Computed values

V_O near the interface of amorphous HfO₂ deposited on monolayer MoS₂ (a-HfO₂ side, 3.1 Å from interface 1, site with 3 Hf nearest neighbors) was studied in TASK (remark: one site in one model; shallow levels aren't counted; a lower structure may be missing), where its energetically favored charge state across the whole bandgap of monolayer (ML) MoS₂ equals 2 e.